According to SevenNet-l3i5 (machine-learned potential), RuOS in Pmn2<sub>1</sub> (+1.6% biaxial strain in the (001) plane) has a total energy per atom referenced to zero strain of 3.321 meV atom⁻¹ and an average in-plane stress (σ<sub>xx</sub> + σ<sub>yy</sub>)/2 (tensile > 0) of 2.683 GPa.
According to PBE, a 2D sheet of ordered WSe<sub>1.5</sub>S<sub>0.5</sub> (+2% biaxial strain in its plane) has a total energy per atom referenced to zero strain of 11.22 meV atom⁻¹ and a mean in-plane stress (σ<sub>xx</sub> + σ<sub>yy</sub>)/2 (negative in compression) of 2.771 N/m.
According to PBE+D3, Na<sub>3</sub>ClI<sub>2</sub> in P-3m1 (+1.5% biaxial strain in the (0001) plane) has a total energy per atom referenced to zero strain of 1.199 meV atom⁻¹ and an average in-plane stress (σ<sub>xx</sub> + σ<sub>yy</sub>)/2 (tensile > 0) of 0.483 GPa.
According to PBE, TiSnO<sub>4</sub> in Pnc2 (-1.6% uniaxial strain along [010]) has a total energy per atom referenced to zero strain of 1.585 meV atom⁻¹ and a uniaxial stress (tension positive) of -2.533 GPa.
At the PET-OMAD-S (machine-learned potential) level, CaGa<sub>2</sub>S<sub>4</sub> in Cccm (-0.75% uniaxial strain along [100]) shows a total energy per atom referenced to zero strain of 0.434 meV atom⁻¹ and a uniaxial stress (tension positive) of -0.864 GPa.
According to PBEsol, cooperite (PtS) (-0.75% biaxial strain in the (001) plane) has a total energy per atom referenced to zero strain of 1.023 meV atom⁻¹ and an average in-plane stress (σ<sub>xx</sub> + σ<sub>yy</sub>)/2 (tensile > 0) of -1.195 GPa.
According to GFN1-xTB (tight binding), Sn<sub>5</sub>Si<sub>7</sub> in Cm (+2% biaxial strain in the (001) plane, other dimensions held) has a total energy per atom referenced to zero strain of 9.711 meV atom⁻¹ and an average in-plane stress (σ<sub>xx</sub> + σ<sub>yy</sub>)/2 (tensile > 0) of 2.918 GPa.
At the MACE-MPA-0 (machine-learned potential) level, CsCl-type FeAl (+1% biaxial strain in the (110) plane) shows a total energy per atom referenced to zero strain of 2.254 meV atom⁻¹ and an average in-plane stress (σ<sub>xx</sub> + σ<sub>yy</sub>)/2 (tensile > 0) of 2.980 GPa.